Calculated properties

Task: estimate the strained cells' stresses (r²SCAN+rVV10) result for BeICl (Cmmm) (temperature: 300, bands: hse06, carriers: holes, doping: 19).
Answer: longitudinal elastic stiffness given to AMSET 23 GPa

Task: estimate the strained cells' stresses (r²SCAN+rVV10) result for chalcopyrite ZnSiP2 (temperature: 300, carriers: electrons, doping: 19).
Answer: longitudinal elastic stiffness given to AMSET 176 GPa